Computed values

With PBE+D3, we obtain for SbAl₂PAs₂ (space group I4̄m2, #119) (pressurized to 2 GPa) a computed E_gap of 0.00 eV.
With DFT (PBEsol), we obtain for VMnAs₂Br₂ (space group Pm, #6) (pressurized to 1.5 GPa) a computed E_gap of 0.00 eV.
With DFT (PBEsol), we obtain for Cd₂HgTe₃ (space group P3m1, #156) a computed E_gap of 0.00 eV.
With DFT (r2SCAN), we obtain for gray antimony (Sb) (biaxially strained by -2% in the (101̄0) plane) a computed E_gap of 0.00 eV. Measurements on unstrained Sb (amorphous) find a band gap of 0.1 eV.